Calculated properties

formula; symmetry; system; method; remark; ΔH_f [eV per atom]
ordered In0.75Al0.25P0.25Sb0.75; P3m1; -; optB86b-vdW; doubtful: it includes the strain energy of another functional's geometry; -0.05
Au1 In1 O2; R-3m; -; RPA@r2SCAN; -; -1.16
ScSbFe2O6; R3; -; r2SCAN; not the ground state; -2.00
Co5 Fe1; P-62m; -; RPA@PBEsol; doubtful: it includes the strain energy of another functional's geometry; 0.02
Ba2 Ir1 N1 Zn1; P4/mmm; -; PBEsol; -; -0.44
YLuCo2C2; Fmmm; -; rev-vdW-DF2; doubtful: it includes the strain energy of another functional's geometry; -0.40
GaAl4N2Sb3; I-4m2; -; HSE06; -; -0.17
Au3 Sc2 Y1; P4/mmm; -; PBEsol; -; -0.84
ordered Cs1.5K0.5AuP; Pm; -; r2SCAN+D3(BJ)-ATM; -; -0.58
Hf1 Ru1 Si2 V1; I-4m2; -; PBEsol; -; -0.58
B4 Nb1 V1; Pmmm; superlattice with 1/1 periodicity; RPA@r2SCAN; -; -0.71
SnGe4; R3m; -; PBEsol+SOC; doubtful: it includes the strain energy of another functional's geometry; 0.04